Calculations on N on O's site in Tl2(IO3)3 (P-1) (site 2i at 0.47 0.62 0.81, in equilibrium with the phases into which the crystal would decompose) with r²SCAN with HSE06 band edges (remark: further charges may be stable) yield a midgap formation energy of 4.95 eV.
Calculations on Dy on Ag's site in Ag2InGaO4 (P-3m1) (in equilibrium with the phases into which the crystal would decompose) with r²SCAN with HSE06 band edges (remark: further charges may be stable) yield a midgap formation energy of 4.13 eV.
Calculations on the calcium selenate(100) surface (Cmce) (O-terminated, with CaSeO2 beneath, from the bulk band edges) with HSE06 hybrid DFT yield an ionisation energy of 9.10 eV.
With r2SCAN meta-GGA, we obtain for Fe migration by the interstitial mechanism in WS2 (bulk 2H, charge +1, unpaired electrons: 3) (remark: this method missed its lab check) an Em in the (0 0 1) plane of 0.49 eV.